{"compound": "Cu2SiTe4", "space_group": "I-42m", "method": "PBEsol", "D(E) averaged from about 0.4 eV below to about 0.4 eV above EF [states/eV per atom]": 0.564}
{"compound": "Au₃InSnBi", "space_group": "R3", "system": "neutral tin-site vacancy (VSn), 24 atoms per supercell", "method": "PBEsol", "D(E) averaged from about 0.4 eV below to about 0.4 eV above EF [states/eV per atom]": 0.398}
{"compound": "PdPtGe", "space_group": "I4̄m2", "system": "cobalt-for-platinum substitution (CoPt), doped with 12.5% cobalt", "method": "BLYP", "D(E) averaged from about 0.4 eV below to about 0.4 eV above EF [states/eV per atom]": 0.424}
{"compound": "ScPd₁₄Ag", "space_group": "P4/mmm", "method": "BEEF-vdW", "D(E) averaged from about 0.4 eV below to about 0.4 eV above EF [states/eV per atom]": 1.211}
{"compound": "La₂Pt₃Sn", "space_group": "P6₃/mmc", "system": "indium-for-tin substitution (InSn), 1-in-6 replacement", "method": "HSE06", "D(E) averaged from about 0.4 eV below to about 0.4 eV above EF [states/eV per atom]": 0.550}
{"compound": "HfTi₂C₃", "space_group": "I4/mmm", "system": "neutral carbon-site vacancy (VC) (next to 4 Hf and 2 Ti), 30 atoms per supercell", "method": "r2SCAN+D3(BJ)+SOC", "D(E) averaged from about 0.4 eV below to about 0.4 eV above EF [states/eV per atom]": 0.167}
{"compound": "NiSnSb", "space_group": "R-3m", "method": "optB88-vdW", "D(E) averaged from about 0.4 eV below to about 0.4 eV above EF [states/eV per atom]": 0.509}
{"compound": "Y₂TeSe", "space_group": "P6₃/mmc", "method": "r2SCAN", "D(E) averaged from about 0.4 eV below to about 0.4 eV above EF [states/eV per atom]": 0.359}
{"compound": "IrCo₅Ni", "space_group": "I4mm", "system": "gold-for-iridium substitution (AuIr), 1-in-5 replacement", "method": "PBEsol", "D(E) averaged from about 0.4 eV below to about 0.4 eV above EF [states/eV per atom]": 1.220, "spin polarization around the Fermi energy [%]": -45.91, "total spin magnetic moment of the cell [Bohr magnetons]": 43.97, "maximum local spin moment [Bohr magnetons]": 1.749}
{"compound": "PtIn2", "space_group": "Fm-3m", "system": "Co substituting for In, 1 in 16", "method": "HSE06", "D(E) averaged from about 0.4 eV below to about 0.4 eV above EF [states/eV per atom]": 0.342, "spin polarization around the Fermi energy [%]": 0.34, "total spin magnetic moment of the cell [Bohr magnetons]": 2.306, "maximum local spin moment [Bohr magnetons]": 2.214}
{"compound": "Sn₂Te", "space_group": "P2₁/m", "method": "rVV10", "D(E) averaged from about 0.4 eV below to about 0.4 eV above EF [states/eV per atom]": 0.221, "GH [GPa]": 13.07, "Hill-averaged Young's modulus [GPa]": 34.11, "VRH Poisson's ratio": 0.304}
{"compound": "MnAu₁₂Ag₃", "space_group": "P4/mmm", "system": "neutral manganese on the gold site (MnAu) (site 3 of 5), 32 atoms per supercell", "method": "OFR2", "D(E) averaged from about 0.4 eV below to about 0.4 eV above EF [states/eV per atom]": 0.335, "spin polarization around the Fermi energy [%]": -6.90, "total spin magnetic moment of the cell [Bohr magnetons]": 13.11, "maximum local spin moment [Bohr magnetons]": 4.188}
{"compound": "Mn₃Sn", "space_group": "P6₃/mmc", "system": "beryllium-for-tin substitution (BeSn), 1-in-6 replacement", "method": "PBEsol", "D(E) averaged from about 0.4 eV below to about 0.4 eV above EF [states/eV per atom]": 1.291, "spin polarization around the Fermi energy [%]": 37.79, "total spin magnetic moment of the cell [Bohr magnetons]": 25.46, "maximum local spin moment [Bohr magnetons]": 1.773}
{"compound": "Nb₆Mo₅Pt", "space_group": "Immm", "method": "HSE12", "D(E) averaged from about 0.4 eV below to about 0.4 eV above EF [states/eV per atom]": 0.394}
{"compound": "L12 Fe₃Ga", "system": "ruthenium-for-gallium substitution (RuGa), 1-in-8 replacement", "method": "SOGGA", "remark": "doubtful", "D(E) averaged from about 0.4 eV below to about 0.4 eV above EF [states/eV per atom]": 0.867, "spin polarization around the Fermi energy [%]": -6.13, "total spin magnetic moment of the cell [Bohr magnetons]": 49.93, "maximum local spin moment [Bohr magnetons]": 2.231}
{"compound": "TaNb₄Ga₃", "space_group": "I4/mcm", "method": "HSE06", "D(E) averaged from about 0.4 eV below to about 0.4 eV above EF [states/eV per atom]": 0.487}
{"compound": "Cu₃Sn", "space_group": "P6₃/mmc", "system": "manganese-for-copper substitution (MnCu), doped with 8.33% manganese", "method": "HSE06", "D(E) averaged from about 0.4 eV below to about 0.4 eV above EF [states/eV per atom]": 0.214, "spin polarization around the Fermi energy [%]": -2.23, "total spin magnetic moment of the cell [Bohr magnetons]": 4.092, "maximum local spin moment [Bohr magnetons]": 4.254}
{"compound": "Y₃Ag₃Al₈", "space_group": "C2/m", "system": "silicon-for-aluminum substitution (SiAl) (5-fold site), 1-in-16 replacement", "method": "BEEF-vdW", "D(E) averaged from about 0.4 eV below to about 0.4 eV above EF [states/eV per atom]": 0.382}
{"compound": "Sc₄Si₃", "space_group": "I4̄3d", "system": "germanium-for-silicon substitution (GeSi), 1-in-12 replacement", "method": "r2SCAN+SOC", "D(E) averaged from about 0.4 eV below to about 0.4 eV above EF [states/eV per atom]": 0.458}
{"compound": "Sc₄IrZn₃", "space_group": "P4/mmm", "method": "PBEsol", "D(E) averaged from about 0.4 eV below to about 0.4 eV above EF [states/eV per atom]": 0.641}
{"compound": "PdTl₂", "space_group": "I4/mcm", "system": "cadmium-for-palladium substitution (CdPd), 1-in-8 replacement", "method": "r2SCAN", "D(E) averaged from about 0.4 eV below to about 0.4 eV above EF [states/eV per atom]": 0.421}
{"compound": "A15 triniobium germanide", "system": "titanium-for-germanium substitution (TiGe), 1-in-8 replacement", "method": "MS-PBEl", "D(E) averaged from about 0.4 eV below to about 0.4 eV above EF [states/eV per atom]": 0.986}
{"compound": "Pd₂Sn₄Sb", "space_group": "R3̄m", "system": "copper-for-palladium substitution (CuPd), 1-in-8 replacement", "method": "r2SCAN+rVV10", "D(E) averaged from about 0.4 eV below to about 0.4 eV above EF [states/eV per atom]": 0.430}
{"compound": "TaSn₃S₂Se₆", "space_group": "P3m1", "method": "r2SCAN+D3(BJ)", "D(E) averaged from about 0.4 eV below to about 0.4 eV above EF [states/eV per atom]": 0.201}
{"compound": "La2Rh4AgSb3", "space_group": "P-4m2", "method": "r2SCAN", "D(E) averaged from about 0.4 eV below to about 0.4 eV above EF [states/eV per atom]": 0.580}
{"compound": "Lu₆Zn₅Si", "space_group": "Cmmm", "method": "PBEsol", "D(E) averaged from about 0.4 eV below to about 0.4 eV above EF [states/eV per atom]": 0.640}
{"compound": "MgPt₉Al₂", "space_group": "P4/mmm", "method": "r2SCAN", "D(E) averaged from about 0.4 eV below to about 0.4 eV above EF [states/eV per atom]": 0.622}
{"compound": "Mg₃Pt₁₂Au", "space_group": "P4/mmm", "system": "lithium-for-magnesium substitution (LiMg) (site 1 of 2), 1-in-6 replacement", "method": "PBEsol", "D(E) averaged from about 0.4 eV below to about 0.4 eV above EF [states/eV per atom]": 0.797}
{"compound": "FeNi14Si", "space_group": "P4/mmm", "method": "GAM", "D(E) averaged from about 0.4 eV below to about 0.4 eV above EF [states/eV per atom]": 1.226, "spin polarization around the Fermi energy [%]": -67.67, "maximum local spin moment [Bohr magnetons]": 3.037}
{"compound": "HoCr6Ge6", "space_group": "P6/mmm", "system": "Si substituting for Ge (site 2 of 3), 16.7% Si", "method": "HSE06", "D(E) averaged from about 0.4 eV below to about 0.4 eV above EF [states/eV per atom]": 0.485, "spin polarization around the Fermi energy [%]": -21.89, "total spin magnetic moment of the cell [Bohr magnetons]": 7.513, "maximum local spin moment [Bohr magnetons]": 3.522}
{"compound": "Cr₇Fe", "space_group": "R3̄m", "system": "copper-for-iron substitution (CuFe), 1-in-4 replacement", "method": "PBEsol", "remark": "doubtful: the cells may be in different spin or electronic states, so their differences needn't come from the stated change", "D(E) averaged from about 0.4 eV below to about 0.4 eV above EF [states/eV per atom]": 0.943, "spin polarization around the Fermi energy [%]": 5.64, "total spin magnetic moment of the cell [Bohr magnetons]": 3.007, "maximum local spin moment [Bohr magnetons]": 1.629}
{"compound": "tetragonal diplatinum silicide", "method": "r2SCAN-L", "D(E) averaged from about 0.4 eV below to about 0.4 eV above EF [states/eV per atom]": 0.274}